When orthorhombic Er2NiSn6 [#65] is calculated with DFT (r2SCAN), the λ_ep⟨(ħω)²⟩ with the r²SCAN functional is 58 meV² and the ω_log is 12.0 meV. We ran DFT (r2SCAN) on monoclinic Sc8C2N3 [#12] and found that its λ_ep⟨(ħω)²⟩ with the r²SCAN functional is 315 meV² and its ω_log is 38.0 meV. When tetragonal TiW7 [#123] is calculated with DFT (r2SCAN), the λ_ep⟨(ħω)²⟩ with the r²SCAN functional is 88 meV² and the r2SCAN logarithmically averaged phonon energy ħω_log is 19.8 meV. We ran DFT (r2SCAN) on monoclinic Y8As3S4 [#12] and found that its λ_ep⟨(ħω)²⟩ with the r²SCAN functional is 117 meV² and its r2SCAN logarithmically averaged phonon energy ħω_log is 17.5 meV. We ran DFT (r2SCAN) on Sc4Ga3Sn [Imm2] and found that its λ_ep⟨(ħω)²⟩ with the r²SCAN functional is 124 meV² and its r2SCAN logarithmically averaged phonon energy ħω_log is 17.6 meV. We ran DFT (r2SCAN) on rock-salt HfC [Fm-3m] and found that its λ_ep⟨(ħω)²⟩ with the r²SCAN functional is 507 meV² and its ω_log is 38.5 meV. When orthorhombic YNiIn2 [#63] is calculated with DFT (r2SCAN), the λ_ep⟨(ħω)²⟩ with the r²SCAN functional is 57 meV² and the r2SCAN logarithmically averaged phonon energy ħω_log is 13.0 meV. We ran DFT (r2SCAN) on Sc5SiSe5 [C2/m] and found that its λ_ep⟨(ħω)²⟩ with the r²SCAN functional is 113 meV² and its r2SCAN logarithmically averaged phonon energy ħω_log is 22.3 meV. When monoclinic Y2Mo2C3 [#12] is calculated with DFT (r2SCAN), the λ_ep⟨(ħω)²⟩ with the r²SCAN functional is 391 meV² and the r2SCAN logarithmically averaged phonon energy ħω_log is 32.9 meV. We ran DFT (r2SCAN) on rhombohedral Li3Sc5S8 [#166] and found that its λ_ep⟨(ħω)²⟩ with the r²SCAN functional is 182 meV², its r2SCAN logarithmically averaged phonon energy ħω_log is 25.2 meV and its clean-limit depairing current density is 0.00 MA/cm². We ran DFT (r2SCAN) on monoclinic Sc5Se7 [#12] and found that its λ_ep⟨(ħω)²⟩ with the r²SCAN functional is 127 meV² and its r2SCAN logarithmically averaged phonon energy ħω_log is 20.2 meV. We ran DFT (r2SCAN) on Cs6KPt [C2/c] and found that its λ_ep⟨(ħω)²⟩ with the r²SCAN functional is 3 meV² and its r2SCAN logarithmically averaged phonon energy ħω_log is 2.9 meV. When TiAl3-type NbGa3 is calculated with DFT (r2SCAN), the λ_ep⟨(ħω)²⟩ with the r²SCAN functional is 58 meV², the r2SCAN logarithmically averaged phonon energy ħω_log is 19.2 meV and the clean-limit depairing current density is 0.00 MA/cm². We ran DFT (r2SCAN) on cubic Na7Tl [#225] and found that its λ_ep⟨(ħω)²⟩ with the r²SCAN functional is 20 meV² and its r2SCAN logarithmically averaged phonon energy ħω_log is 4.2 meV. When cubic ThCu4Au [#216] is calculated with DFT (r2SCAN), the λ_ep⟨(ħω)²⟩ with the r²SCAN functional is 74 meV² and the r2SCAN logarithmically averaged phonon energy ħω_log is 12.2 meV. We ran DFT (r2SCAN) on trigonal Tm3N2S [#164] and found that its λ_ep⟨(ħω)²⟩ with the r²SCAN functional is 335 meV² and its ω_log is 27.0 meV. When hexagonal Pr2NI [#194] is calculated with DFT (r2SCAN), the λ_ep⟨(ħω)²⟩ with the r²SCAN functional is 164 meV² and the ω_log is 17.9 meV. When trigonal Hf3TaAl2C2 [#156] is calculated with DFT (r2SCAN), the λ_ep⟨(ħω)²⟩ with the r²SCAN functional is 347 meV² and the r2SCAN logarithmically averaged phonon energy ħω_log is 21.6 meV. We ran DFT (r2SCAN) on orthorhombic CuS [Cmcm] and found that its λ_ep⟨(ħω)²⟩ with the r²SCAN functional is 118 meV² and its r2SCAN logarithmically averaged phonon energy ħω_log is 8.7 meV. We ran DFT (r2SCAN) on rhombohedral Ti5In2C3 [#166] and found that its λ_ep⟨(ħω)²⟩ with the r²SCAN functional is 285 meV² and its ω_log is 32.9 meV. When TiP-type hafnium phosphide is calculated with DFT (r2SCAN), the λ_ep⟨(ħω)²⟩ with the r²SCAN functional is 149 meV² and the r2SCAN logarithmically averaged phonon energy ħω_log is 16.3 meV. We ran DFT (r2SCAN) on orthorhombic ScHfGe4 [#38] and found that its λ_ep⟨(ħω)²⟩ with the r²SCAN functional is 136 meV² and its r2SCAN logarithmically averaged phonon energy ħω_log is 17.9 meV. When orthorhombic Tb3Ag3Ga8 [#71] is calculated with DFT (r2SCAN), the λ_ep⟨(ħω)²⟩ with the r²SCAN functional is 54 meV² and the r2SCAN logarithmically averaged phonon energy ħω_log is 12.1 meV. When cubic AgAu7 [#225] is calculated with DFT (r2SCAN), the λ_ep⟨(ħω)²⟩ with the r²SCAN functional is 22 meV² and the r2SCAN logarithmically averaged phonon energy ħω_log is 8.8 meV. We ran DFT (r2SCAN) on monoclinic Sc3Hf4N8 [#12] and found that its λ_ep⟨(ħω)²⟩ with the r²SCAN functional is 656 meV² and its r2SCAN logarithmically averaged phonon energy ħω_log is 35.6 meV. We ran DFT (r2SCAN) on orthorhombic KAg3Al2 [#63] and found that its λ_ep⟨(ħω)²⟩ with the r²SCAN functional is 104 meV² and its r2SCAN logarithmically averaged phonon energy ħω_log is 14.8 meV. We ran DFT (r2SCAN) on tetragonal Cu8Ga [#139] and found that its λ_ep⟨(ħω)²⟩ with the r²SCAN functional is 68 meV² and its ω_log is 16.2 meV.